1. the gas-phase dissociative ionization e⁻ + BMe2(OSiH3) → BMe2 + SiH3O⁺ (rearranged) + 2 e⁻: ωB97M-V//ωB97X-D3(BJ) (remark: not checked against measurements) thermodynamic threshold energy at 0 K 12.58 eV
2. gas-phase ion-pair formation e⁻ + Ni(CO)3(thf) → Ni(CO)3⁻ + THF⁺ + e⁻, thf: tetrahydrofuran: ωB97M-V//ωB97X-D3(BJ) (remark: not checked against measurements) thermodynamic threshold energy at 0 K 8.70 eV
3. the reaction WO2Cl2* + AlH3* → AlH3Cl* + WO2Cl* on W(110): r²SCAN+rVV10//rev-vdW-DF2 (remark: the same calculation in rev-vdW-DF2 missed its lab check; a pose with a barely broken bond is lower) transition-state energy relative to the separately adsorbed reactants 1.18 eV
4. gaseous Mo(Me-amd)2, name: bis(N,N'-dimethylacetamidinato)molybdenum: PBE0-D3(BJ)//ωB97X-D3(BJ) (remark: not checked against measurements) ionization energy without geometry relaxation 5.69 eV, adiabatic ionisation energy 5.38 eV